Calculated properties

compound & space group & method & electron effective mass [m₀] \\
\hline
cubic ZnTa4Te4Se4 & F-43m, No. 216 & r2SCAN+rVV10 & 1.60 \\
tetragonal Ra3TiO5 & I4/mcm, No. 140 & r2SCAN & 1.20 \\
monoclinic Ba2UNpS6 & P21/c, No. 14 & r2SCAN+rVV10 & 1.10 \\
cubic LaReCdH6 & F-43m, No. 216 & r2SCAN & 0.88 \\
orthorhombic BiRh(SeO3)3 & P212121, No. 19 & r2SCAN & 1.20 \\
Fr2TlYCl6 & Fm-3m & r2SCAN+rVV10 & 1.00 \\
orthorhombic Rb2Ag2TiSe4 & C222, No. 21 & r2SCAN+rVV10 & 1.00 \\
orthorhombic CsTc(O2)2NCl & P212121, No. 19 & r2SCAN & 25.00 \\
C10H7ClN4 & P-1 & r2SCAN+rVV10 & 4.90 \\
orthorhombic Na3BaSr2Sb2As & Amm2, No. 38 & r2SCAN+rVV10 & 0.40 \\
PtBr4 & P2/c & r2SCAN+rVV10 & 2.40 \\
KCd2Cl5 & Cmcm & r2SCAN+rVV10 & 0.47 \\
Cs3Na2Cl5 & Immm & r2SCAN+rVV10 & 0.46 \\
orthorhombic Cs2CuPS4 & Fddd, No. 70 & r2SCAN+rVV10 & 0.84 \\
orthorhombic potassium metaarsenate & P212121, No. 19 & r2SCAN & 0.61 \\
cubic Cu3WO6 & Pa-3, No. 205 & r2SCAN & 8.60 \\
rhombohedral RbPd2Se3 & R-3m, No. 166 & r2SCAN+rVV10 & 0.35 \\
monoclinic RbAg3Se2 & C2/m, No. 12 & r2SCAN & 0.18 \\
trigonal CdSnVF6 & P-31c, No. 163 & r2SCAN+U & 0.72 \\
trigonal NiPdPuO6 & P-31c, No. 163 & r2SCAN+U & 8.80 \\
Ba2Ti6O11N2 & C2/m & r2SCAN & 4.40 \\
(NH4)2V(NH3)Cl5 & Pnma & r2SCAN+U+rVV10 & 6.50 \\
C18H18Eu2N2O22 & P-1 & r2SCAN+rVV10 & 27.00 \\
orthorhombic La2CuScS5 & Pnma, No. 62 & r2SCAN & 0.63 \\
orthorhombic fluorosulphuric acid & P212121, No. 19 & r2SCAN+rVV10 & 0.63 \\
rhombohedral nickel stannate & R3c, No. 161 & r2SCAN+U & 0.30 \\
trigonal Ac2PH2I & P-3m1, No. 164 & r2SCAN & 0.47 \\
triclinic C10H20O7 & P-1, No. 2 & r2SCAN+rVV10 & 1.20 \\
Rb2Na2BaBi2 & R-3m & r2SCAN+rVV10 & 0.11 \\
rhombohedral CaAg2HgBr6 & R3, No. 146 & r2SCAN+rVV10 & 0.39 \\
rhombohedral Li3Tb3ZrS8 & R-3m, No. 166 & r2SCAN & 0.64 \\
RbHgSe & Pmm2 & r2SCAN+rVV10 & 0.52 \\